Calculated properties

PBE+D3(BJ) run on HfZrBr4Cl4 (P2, no. 3) finished: theoretical E_gap = 2.91 eV